* KIO2F2 (Pca21): diffusion Monte Carlo on cohesion (with LDA's fixed nodes, against r2SCAN) ΔE_coh (DMC − DFT) -0.12 eV atom⁻¹
* Mg3Se2S (Cc): diffusion Monte Carlo on cohesion (with LDA's fixed nodes, against r2SCAN) ΔE_coh (DMC − DFT) -0.02 eV atom⁻¹
* Na2Sr(SO4)2 (R-3m): diffusion Monte Carlo on cohesion (with LDA's fixed nodes, against r2SCAN) ΔE_coh (DMC − DFT) -0.07 eV atom⁻¹
* strontium calcium silicide (SrCaSi) (Pnma): diffusion Monte Carlo on cohesion (with LDA's fixed nodes, against r2SCAN) ΔE_coh (DMC − DFT) -0.15 eV atom⁻¹
* Cs5AsS4F2 (Amm2): diffusion Monte Carlo on cohesion (with LDA's fixed nodes, against r2SCAN+rVV10) ΔE_coh (DMC − DFT) -0.09 eV atom⁻¹
* calcium zirconium oxide (Ca2Zr3O8) (C2/m): diffusion Monte Carlo on cohesion (with LDA's fixed nodes, against r2SCAN) ΔE_coh (DMC − DFT) 0.03 eV atom⁻¹
* strontium calcium antimonide (SrCa2Sb2) (P-3m1): diffusion Monte Carlo on cohesion (with LDA's fixed nodes, against r2SCAN) ΔE_coh (DMC − DFT) -0.13 eV atom⁻¹
* rubidium telluride (Rb2Te2) (Pbam): diffusion Monte Carlo on cohesion (with LDA's fixed nodes, against r2SCAN+rVV10) ΔE_coh (DMC − DFT) -0.03 eV atom⁻¹
* K5Sc3F14 (P4/mnc): diffusion Monte Carlo on cohesion (with LDA's fixed nodes, against r2SCAN) ΔE_coh (DMC − DFT) -0.06 eV atom⁻¹
* magnesium zinc nitride (Mg2ZnN2) (I4/mmm): diffusion Monte Carlo on cohesion (with LDA's fixed nodes, against r2SCAN) ΔE_coh (DMC − DFT) -0.21 eV atom⁻¹
* Al9Si2O16(BO3) (Cm): diffusion Monte Carlo on cohesion (with LDA's fixed nodes, against r2SCAN) ΔE_coh (DMC − DFT) 0.00 eV atom⁻¹
* calcite-type ScBO3 (R-3c): diffusion Monte Carlo on cohesion (with LDA's fixed nodes, against r2SCAN) ΔE_coh (DMC − DFT) -0.04 eV atom⁻¹
* Kurrol's salt (NaPO3) (P21/c): diffusion Monte Carlo on cohesion (with LDA's fixed nodes, against r2SCAN) ΔE_coh (DMC − DFT) 0.00 eV atom⁻¹
* barium zirconium sulfide (Ba6ZrS8) (Fm-3m): diffusion Monte Carlo on cohesion (with LDA's fixed nodes, against r2SCAN) ΔE_coh (DMC − DFT) -0.05 eV atom⁻¹
* Al4SiC4 (Pnma): diffusion Monte Carlo on cohesion (with LDA's fixed nodes, against r2SCAN) ΔE_coh (DMC − DFT) -0.03 eV atom⁻¹
* lithium scandium oxide (LiScO2) (I41/amd): diffusion Monte Carlo on cohesion (with LDA's fixed nodes, against r2SCAN) ΔE_coh (DMC − DFT) -0.05 eV atom⁻¹
* Ba2PBr (R-3m): diffusion Monte Carlo on cohesion (with LDA's fixed nodes, against r2SCAN+rVV10) ΔE_coh (DMC − DFT) -0.23 eV atom⁻¹
* MgZr(BO3)2 (R-3): diffusion Monte Carlo on cohesion (with LDA's fixed nodes, against r2SCAN) ΔE_coh (DMC − DFT) 0.02 eV atom⁻¹
* wurtzite-derived Zn2PN3: diffusion Monte Carlo on cohesion (with LDA's fixed nodes, against r2SCAN) ΔE_coh (DMC − DFT) -0.05 eV atom⁻¹
* wadeite-type K2Si4O9: diffusion Monte Carlo on cohesion (with LDA's fixed nodes, against r2SCAN) ΔE_coh (DMC − DFT) 0.01 eV atom⁻¹
* strontium telluride (Sr2Te3) (P-1): diffusion Monte Carlo on cohesion (with LDA's fixed nodes, against r2SCAN+rVV10) ΔE_coh (DMC − DFT) -0.12 eV atom⁻¹
* Mg3SeS2 (Cc): diffusion Monte Carlo on cohesion (with LDA's fixed nodes, against r2SCAN) ΔE_coh (DMC − DFT) -0.03 eV atom⁻¹
* elpasolite Rb2NaScF6: diffusion Monte Carlo on cohesion (with LDA's fixed nodes, against r2SCAN) ΔE_coh (DMC − DFT) 0.01 eV atom⁻¹
* Sr2Ca2P2O (I4/mmm): diffusion Monte Carlo on cohesion (with LDA's fixed nodes, against r2SCAN+rVV10) ΔE_coh (DMC − DFT) -0.35 eV atom⁻¹
* Li5PS4Cl2 (Amm2): diffusion Monte Carlo on cohesion (with LDA's fixed nodes, against r2SCAN+rVV10) ΔE_coh (DMC − DFT) -0.05 eV atom⁻¹
* CsCOF3 (P21/c): diffusion Monte Carlo on cohesion (with LDA's fixed nodes, against r2SCAN) ΔE_coh (DMC − DFT) -0.07 eV atom⁻¹
* Ca2Al2SiO7 (P-421m): diffusion Monte Carlo on cohesion (with LDA's fixed nodes, against r2SCAN) ΔE_coh (DMC − DFT) -0.06 eV atom⁻¹
* Ca4N2ClF (R-3m): diffusion Monte Carlo on cohesion (with LDA's fixed nodes, against r2SCAN) ΔE_coh (DMC − DFT) -0.19 eV atom⁻¹
* anti-bixbyite Mg3N2: diffusion Monte Carlo on cohesion (with LDA's fixed nodes, against r2SCAN) ΔE_coh (DMC − DFT) -0.10 eV atom⁻¹
* potassium magnesium arsenide (KMgAs) (P4/nmm): diffusion Monte Carlo on cohesion (with LDA's fixed nodes, against r2SCAN) ΔE_coh (DMC − DFT) -0.05 eV atom⁻¹
* Cs2K5O2Br3 (I4/mmm): diffusion Monte Carlo on cohesion (with LDA's fixed nodes, against r2SCAN+rVV10) ΔE_coh (DMC − DFT) -0.04 eV atom⁻¹
* Sr2H3I (P-3m1): diffusion Monte Carlo on cohesion (with LDA's fixed nodes, against r2SCAN) ΔE_coh (DMC − DFT) 0.03 eV atom⁻¹